DFT results

At the ωB97X level, K4CuAgSbBi (space group No. 8) (+0.5% strain applied along the [001] axis) shows a computed Eg of 5.27 eV.
At the PET-OMat-S (machine-learned potential) level, TiMoNiAl5 intermetallic (space group No. 25) shows an enthalpy of formation of -0.36 eV atom⁻¹.
According to HSEsol, lithium ytterbium sulfide (LiYbS2) (space group No. 166) (remark: 4f levels left out) has a computed Eg^dir of 4.043 eV and a direction-averaged hole mass mh (harmonic mean) of 0.760 m_0.
At the LDA level, cesium indium cadmium chloride (CsInCdCl6) (space group No. 149) (remark: without LO-TO splitting) shows a top zone-centre optical mode of 278 cm^-1.
At the r²SCAN level, Zr2Ru3CoSi2Ge (space group No. 38) shows a computed Eg of 0.00 eV.
At the N12 level, manganese iron germanide (MnFeGe2) (space group No. 123) (biaxially strained by -2.25% in the (100) plane, cell otherwise fixed) shows a density of states within about 0.2 eV of the Fermi energy of 0.752 states/eV per atom, an average band velocity magnitude at EF of 2.975 10⁵ m/s, a spin polarization ratio near the Fermi energy of -30.74 %, a maximum local spin moment of 0.542 μ_B, a strain-induced change in total energy of 20.64 meV atom⁻¹ and a direction-averaged in-plane stress σip (positive for tension) of -12.37 GPa.
According to r2SCAN+D3(BJ), tantalum iron telluride (TaFeTe2) (space group No. 156) (up-up-down spin configuration) (remark: doubtful) has a ΔE vs. the FM-start solution of -32.80 meV per Fe atom.
At the r²SCAN level, HfTa2VO8 (space group C222) shows a density of states within about 0.4 eV of the Fermi energy of 0.311 states/eV per atom, a spin polarization ratio near the Fermi energy of 84.38 % and a maximum local spin moment of 2.412 μ_B.
At the PET-OMat-S (machine-learned potential) level, PdFe8Pt3 intermetallic (space group No. 10) shows an atomic volume of 13.3 A^3/atom.
At the SCAN0 level, NaLiBeGeSe4 (space group No. 82) (+1% strain applied along the [001] axis) shows a computed Eg^dir of 4.324 eV.
At the MS1 level, CeLi2Zn3 intermetallic (space group No. 191) shows a magnetic moment per atom of 0.20 Bohr magnetons per atom.
According to GGA-PBEsol, calcium iron lead oxide (Ca2FePbO6) (space group No. 87) (remark: not the ground state) has a lowest optical phonon frequency at Γ (imaginary shown as negative) of -154.5 cm^-1.
According to HSE06, VIrRhCo intermetallic (space group No. 47) (at 4 gigapascals) has a computed Eg of 0.00 eV.
At the PET-OMat-S (machine-learned potential) level, VRhPtPd intermetallic (space group No. 99) shows an atomic volume of 14.5 A^3/atom.
According to GGA-PBEsol, Ba4Ag8SnBiAs6 (space group I-42m) has a computed Eg of 0.00 eV.
According to GGA-PBEsol, Zr6Si2BC (space group No. 12) has a density of states within about 0.2 eV of the Fermi energy of 0.737 states/eV per atom.